DFT results

Na2PbO3 (C2/m) / DFT-r2SCAN / distance to the convex hull 0.0 meV per atom / cohesive energy of the solid 3.74 eV per atom / density 6.41 g/cm3 / formation energy with SOC -1.454 eV per atom [observed: Na2PbO3 (phase not stated): formation enthalpy -205 kcal/mol (298 K)]
Y₃EuS₆ (P2₁/m) / DFT-r2SCAN / mean Bader effective charge QB of Eu 1.76 e / mean Bader effective charge QB of Y 2.04 e / mean Bader effective charge QB of S -1.31 e
Mo₃Fe₂NaO₁₂ (P1̄) / r²SCAN+U / elastic constant C45 -5.4 GPa / elastic constant C46 0.3 GPa / elastic constant C56 -3.7 GPa
Pt₃Rh₄V (I4/mmm) / DFT-r2SCAN / intraband plasma frequency 5.16 eV / root mean square (RMS) electron velocity on the Fermi surface 4.77 ×10⁵ m/s / figure of merit ρ0λ 9.41 ×10⁻¹⁶ Ω m² / lowest plasma frequency ωp 3.80 eV / maximum plasma energy ħω_p 5.73 eV / best-axis ρλ 7.90 ×10⁻¹⁶ Ω m²
Pd₂Ni₂Ti₂ZrAs₄ (Pm) / DFT-r2SCAN / minimum nickel–arsenic bond distance d_min 2.33 Å / minimum palladium–arsenic bond distance d_min 2.49 Å / minimum titanium–arsenic bond distance d_min 2.49 Å / minimum zirconium–arsenic bond distance d_min 2.71 Å
La2Ni4GaGe3 (P-4m2) / DFT-r2SCAN / minimum nickel–germanium bond distance d_min 2.42 Å / minimum nickel–gallium bond distance d_min 2.44 Å / minimum lanthanum–nickel bond distance d_min 3.20 Å
Tl3CdNi2F9 (P-3m1) / r²SCAN+U / mean Ni spin magnetic moment including the spin polarization it induces 2 μ_B
Ca2Ni2GeSi (P4mm) / DFT-r2SCAN / Fermi-level DOS projected onto Ca 3d orbitals (per eV per Ca atom) 0.48 / Fermi-level DOS projected onto Ni 3d orbitals (per eV per Ni atom) 0.77 / Fermi-level DOS projected onto Ge 4s orbitals (per eV per Ge atom) 0.026 / Fermi-level DOS projected onto Ge 4p orbitals (per eV per Ge atom) 0.56 / Fermi-level DOS projected onto Si 3p orbitals (per eV per Si atom) 0.56
SbAs3 (R3m) / r²SCAN+rVV10 / electric field gradient (EFG) Vzz at antimony nuclei -9.20 ×10²¹ V/m² / η of the EFG at Sb 0.00 / Sb quadrupolar coupling constant CQ (absolute value) 121 MHz / highest NQR transition frequency for Sb 36.2 MHz
MgCuRb₂Cl₅ (Cmc2₁) / r²SCAN+rVV10 / Mg quadrupolar coupling constant CQ (absolute value) 4.68 MHz / highest NQR transition frequency for Mg 1.30 MHz
Sn₂CaSrS₄ (P2/m) / r²SCAN+rVV10 / mean Bader effective charge QB of Sr 1.50 e / mean Bader effective charge QB of Ca 1.51 e / mean Bader effective charge QB of Sn 1.08 e / mean Bader effective charge QB of S -1.29 e
Zn₄Rh₄La₃ (Immm) / DFT-r2SCAN / imaginary dielectric function ε2 (interband only) at 3 eV 14 / imaginary dielectric function ε2 (interband only) at 5 eV 6.4